When HfPdAg (space group P4/nmm, #129) is calculated with r²SCAN, the C11 is 192 GPa, the C12 is 148 GPa, the C13 is 100 GPa, the C33 is 256 GPa, the C44 is 62.9 GPa and the C66 is 111 GPa.